Simulation summary

trigonal intermetallic MgLaNi2Al2 (No. 164) was studied in MACE-MPA-0 (machine-learned potential), where its lowest zone-center optical phonon frequency (negative if imaginary) equals 66.80 cm-1.
tetragonal intermetallic FeCo2Ni (No. 119) was studied in MEAM (force field), where its lowest zone-center optical phonon frequency (negative if imaginary) equals 187.4 cm-1.
Within PET-OMat-S (machine-learned potential), Ba2IrRuIn4 (Amm2) is found to have a lowest zone-center optical phonon frequency (negative if imaginary) of 47.52 cm-1.
Within MACE-MPA-0 (machine-learned potential), tetragonal Cd3 Hg2 S4 Se1 (No. 119) is found to have a lowest zone-center optical phonon frequency (negative if imaginary) of 26.89 cm-1.
Within SevenNet-l3i5 (machine-learned potential), a sheet of S1 Se1 Ti1 (in-plane uniaxial ε = +2%, ⊥ shortest lattice translation) is found to have a lowest zone-center optical phonon frequency (negative if imaginary) of 105.8 cm-1.
cubic intermetallic Mg2NiAg (No. 225) was studied in hybrid DFT (HSE06), where its lowest zone-center optical phonon frequency (negative if imaginary) equals 98.40 cm-1.
Ni2AgCu2Al5 (C2/m) was studied in SevenNet-0 (machine-learned potential), where its lowest zone-center optical phonon frequency (negative if imaginary) equals 57.39 cm-1.
Within SOGGA, cubic nickel gold selenide (Ni3AuSe) (No. 221) is found to have a lowest zone-center optical phonon frequency (negative if imaginary) of -146.0 cm-1.
Within SevenNet-l3i5 (machine-learned potential), tetragonal C1 Cr1 N4 V4 (No. 107) is found to have a lowest zone-center optical phonon frequency (negative if imaginary) of -81.85 cm-1.
Within PET-OMAD-S (machine-learned potential), cubic intermetallic LiTaOsSn (No. 216) is found to have a lowest zone-center optical phonon frequency (negative if imaginary) of 141.1 cm-1.
Within DFT (r2SCAN), orthorhombic intermetallic Gd3Cd7 (No. 65) is found to have a lowest zone-center optical phonon frequency (negative if imaginary) of 42.72 cm-1.
Within PET-OMat-S (machine-learned potential), cubic plutonium boride (PuB12) (No. 225) is found to have a lowest zone-center optical phonon frequency (negative if imaginary) of 233.3 cm-1.
monoclinic intermetallic Ag2CuIn4 (No. 12) was studied in PET-OMat-S (machine-learned potential), where its lowest zone-center optical phonon frequency (negative if imaginary) equals 41.03 cm-1.
Within DFT-PBEsol, orthorhombic indium aluminum oxide (In3AlO6) (No. 36) is found to have a lowest zone-center optical phonon frequency (negative if imaginary) of 77.50 cm-1.
rhombohedral barium lanthanum lutetium oxide (Ba3La3LuO9) (No. 146) was studied in SevenNet-l3i5 (machine-learned potential), where its lowest zone-center optical phonon frequency (negative if imaginary) equals 54.11 cm-1.
AgNa2Cl3 (P-3m1) was studied in PET-OMAD-S (machine-learned potential), where its lowest zone-center optical phonon frequency (negative if imaginary) equals 68.18 cm-1.
orthorhombic intermetallic Ti2Ru7 (No. 69) was studied in SevenNet-l3i5 (machine-learned potential), where its lowest zone-center optical phonon frequency (negative if imaginary) equals -61.41 cm-1.
tetragonal intermetallic Au4Ag (No. 87) was studied in SevenNet-l3i5 (machine-learned potential), where its lowest zone-center optical phonon frequency (negative if imaginary) equals 59.80 cm-1.
Within DFT-PBEsol, Be2CdHgSe4 (I-42m) is found to have a lowest zone-center optical phonon frequency (negative if imaginary) of 54.17 cm-1.
tetragonal intermetallic Pt2Cu3 (No. 139) was studied in SevenNet-0 (machine-learned potential), where its lowest zone-center optical phonon frequency (negative if imaginary) equals 68.99 cm-1.
orthorhombic intermetallic NiTaMo4 (No. 65) was studied in PET-OMat-S (machine-learned potential), where its lowest zone-center optical phonon frequency (negative if imaginary) equals 107.0 cm-1.
cubic intermetallic WMnFeGa (No. 216) was studied in MACE-MPA-0 (machine-learned potential), where its lowest zone-center optical phonon frequency (negative if imaginary) equals 158.3 cm-1.
cubic intermetallic FeCo2Zn (No. 225) was studied in BEEF-vdW, where its lowest zone-center optical phonon frequency (negative if imaginary) equals 207.6 cm-1.
Within SevenNet-l3i5 (machine-learned potential), monoclinic Mg3 Se2 Te4 Zn3 (No. 8) is found to have a lowest zone-center optical phonon frequency (negative if imaginary) of 40.83 cm-1.